- Ba2ZnAsSb in P2_1/m: MACE-MPA-0 (machine-learned potential) ΔEf -0.89 eV/atom
- Ba2CdAsBi in Cmc2_1: DFT-LDA (remark: doubtful: it includes the strain energy of another functional's geometry) ΔEf -0.95 eV/atom
- LaRh2SbAs in P4/nmm: MS1 (remark: doubtful: it includes the strain energy of another functional's geometry) ΔEf -1.04 eV/atom
- Na3InSb2 in P2_1/c: DFT-LDA (remark: doubtful: it includes the strain energy of another functional's geometry) ΔEf -0.38 eV/atom